First-principles data

When O transport along the Σ11 (332)/[1-10] symmetric tilt grain boundary in face-centred cubic Cu is calculated with r²SCAN (remark: this method missed its lab check), the Q = E_f + Em along [1-10] (E_f = 0 if no defect must form) is 0.28 eV, the Q = E_f + Em along [11-3] (E_f = 0 if no defect must form) is 1.24 eV, the change in diffusion activation energy from bulk to boundary (direction of lowest activation energy) is -0.32 eV and the segregation-corrected activation energy difference, Qgb + E_seg − Q_bulk (easiest direction) is -1.31 eV.
When Al diffusion within the Σ5 symmetric tilt grain boundary with (310) boundary plane and [001] tilt axis in fcc Rh is calculated with r²SCAN (remark: this method missed its lab check; may depend on the cell's width), the Q = E_f + Em along [001] (E_f = 0 if no defect must form) is 2.14 eV, the change in diffusion activation energy from bulk to boundary (direction of lowest activation energy) is -1.33 eV and the segregation-corrected activation energy difference, Qgb + E_seg − Q_bulk (easiest direction) is -1.47 eV.
We ran RPBE on Cu diffusion along the Σ5 (310)[001] symmetric tilt grain boundary in fcc Al (remark: the same calculation in r2SCAN missed its lab check) and found that its Q = E_f + Em along [001] (E_f = 0 if no defect must form) is 0.54 eV, its Q = E_f + Em along [1-30] (E_f = 0 if no defect must form) is 1.12 eV, its change in diffusion activation energy from bulk to boundary (direction of lowest activation energy) is -0.60 eV and its segregation-corrected activation energy difference, Qgb + E_seg − Q_bulk (easiest direction) is -0.94 eV.
We ran r²SCAN on F diffusion along the Cu(111)/N-terminated TiN(111) coincidence interface (lattices matched 4:3 by surface cells, in-plane rotation 30°, TiN lattice strained to fit by -2.4% and -2.4%) (remark: this method missed its lab check; an idealized interface) and found that its Q = E_f + Em along [-101] (E_f = 0 if no defect must form) is 0.70 eV and its Q = E_f + Em along [1-21] (E_f = 0 if no defect must form) is 0.70 eV.
We ran PBEsol on interfacial diffusion of H at the Cu(111)/β-Si3N4(0001) coincidence interface (lattices matched 9:1 by surface cells, in-plane rotation 0°, Si3N4 lattice strained to fit by -0.3% and -0.3%) (remark: the same calculation in r2SCAN missed its lab check; an idealized interface) and found that its Q = E_f + Em along [-101] (E_f = 0 if no defect must form) is 0.70 eV, its Q = E_f + Em along [1-21] (E_f = 0 if no defect must form) is 0.70 eV, its change in diffusion activation energy from bulk to boundary (direction of lowest activation energy) is 0.29 eV and its segregation-corrected activation energy difference, Qgb + E_seg − Q_bulk (easiest direction) is -0.09 eV.
We ran RPBE on interfacial diffusion of Cu at the Rh(111)/β-Si3N4(0001) coincidence interface (lattices matched 25:3 by surface cells, in-plane rotation 30°, Si3N4 lattice strained to fit by 2% and 2%) (remark: the same calculation in r2SCAN missed its lab check; an idealized interface) and found that its Q = E_f + Em along [-101] (E_f = 0 if no defect must form) is 2.59 eV, its Q = E_f + Em along [1-21] (E_f = 0 if no defect must form) is 2.59 eV, its change in diffusion activation energy from bulk to boundary (direction of lowest activation energy) is -0.62 eV and its segregation-corrected activation energy difference, Qgb + E_seg − Q_bulk (easiest direction) is -1.13 eV.
We ran r²SCAN on C diffusion along the Σ3 (110) twist grain boundary in bcc Mo (remark: this method missed its lab check) and found that its Q = E_f + Em along [1-12] (E_f = 0 if no defect must form) is 1.89 eV, its Q = E_f + Em along [1-1-1] (E_f = 0 if no defect must form) is 2.05 eV, its change in diffusion activation energy from bulk to boundary (direction of lowest activation energy) is 0.57 eV and its segregation-corrected activation energy difference, Qgb + E_seg − Q_bulk (easiest direction) is -0.69 eV.
We ran RPBE on Si diffusion along the coincidence interface of W(110) with N-terminated TiN(111) (lattices matched 14:13 by surface cells, in-plane rotation 0.8°, TiN lattice strained to fit by 0.8% and -2.2%) (remark: the same calculation in r2SCAN missed its lab check; an idealized interface) and found that its Q = E_f + Em along [-111] (E_f = 0 if no defect must form) is 2.94 eV, its Q = E_f + Em along [1-12] (E_f = 0 if no defect must form) is 2.94 eV, its change in diffusion activation energy from bulk to boundary (direction of lowest activation energy) is -1.75 eV and its segregation-corrected activation energy difference, Qgb + E_seg − Q_bulk (easiest direction) is -2.15 eV.
When F diffusion along the [1-210] symmetric tilt boundary with a (10-11) boundary plane in hcp Ru is calculated with r²SCAN (remark: this method missed its lab check), the Q = E_f + Em along [1-210] (E_f = 0 if no defect must form) is 1.23 eV, the Q = E_f + Em along [10-1-2] (E_f = 0 if no defect must form) is 2.49 eV, the change in diffusion activation energy from bulk to boundary (direction of lowest activation energy) is -0.71 eV and the segregation-corrected activation energy difference, Qgb + E_seg − Q_bulk (easiest direction) is -1.44 eV.
We ran RPBE on B diffusion along the W Σ13(431)[-111] symmetric tilt GB (bcc) (remark: the same calculation in r2SCAN missed its lab check) and found that its Q = E_f + Em along [-111] (E_f = 0 if no defect must form) is 0.90 eV, its Q = E_f + Em along [2-57] (E_f = 0 if no defect must form) is 2.90 eV, its change in diffusion activation energy from bulk to boundary (direction of lowest activation energy) is -0.67 eV and its segregation-corrected activation energy difference, Qgb + E_seg − Q_bulk (easiest direction) is -3.66 eV.
When Ga diffusion in fcc Ir (bulk) is calculated with RPBE (remark: the same calculation in r2SCAN missed its lab check), the activation enthalpy of diffusion, including any defect formation enthalpy is 3.73 eV.
When Ar diffusion along the Rh(111)/Ti-terminated TiN(111) coincidence interface (lattices matched 16:13 by surface cells, in-plane rotation 13.9°, TiN lattice strained to fit by -0.4% and -0.4%) is calculated with RPBE (remark: the same calculation in r2SCAN missed its lab check; an idealized interface), the Q = E_f + Em along [-101] (E_f = 0 if no defect must form) is 2.31 eV, the Q = E_f + Em along [1-21] (E_f = 0 if no defect must form) is 2.31 eV, the change in diffusion activation energy from bulk to boundary (direction of lowest activation energy) is -0.23 eV and the segregation-corrected activation energy difference, Qgb + E_seg − Q_bulk (easiest direction) is -1.05 eV.
When chlorine diffusion along the CSL heterointerface of Cu(111) and O-terminated low-quartz SiO2(0001) (lattices matched 4:1 by surface cells, in-plane rotation 0°, SiO2 lattice strained to fit by 2.8% and 2.8%) is calculated with PBEsol (remark: the same calculation in r2SCAN missed its lab check; an idealized interface), the Q = E_f + Em along [-101] (E_f = 0 if no defect must form) is 1.67 eV and the Q = E_f + Em along [1-21] (E_f = 0 if no defect must form) is 1.67 eV.
We ran RPBE+D4 on Cl diffusion along the coincidence interface of Cu(111) with two sheets of 2H-MoS2 (matched at 19:12 surface cells, rotated by 6.6°, MoS2 strained by -0.2% and -0.2%) (remark: the same calculation in r2SCAN missed its lab check; an idealized interface) and found that its Q = E_f + Em along [-101] (E_f = 0 if no defect must form) is 1.40 eV, its Q = E_f + Em along [1-21] (E_f = 0 if no defect must form) is 1.40 eV, its change in diffusion activation energy from bulk to boundary (direction of lowest activation energy) is -0.65 eV and its segregation-corrected activation energy difference, Qgb + E_seg − Q_bulk (easiest direction) is -2.08 eV.